At the HSE06 hybrid DFT level, GaAlNP (P3m1) ([11-20] axis strained uniaxially by -2.25%) shows a V/N of 15.0 A^3/atom.
According to DFT-LDA, Y4InZn (P4/mmm) has a N(E) within ~0.2 eV of EF of 1.144 states/eV per atom.
According to r2SCAN meta-GGA, frankdicksonite (BaF2) has a frequency of the highest optical mode at Γ in the computed cell of 317.9 cm^-1.
According to PET-MAD-S 1.6 (machine-learned potential), Y2Cl3I3 (P-6) (remark: doubtful: it relaxed to a cell whose proportions differ from the given one's by over 8%) has a V/N of 33.3 A^3/atom.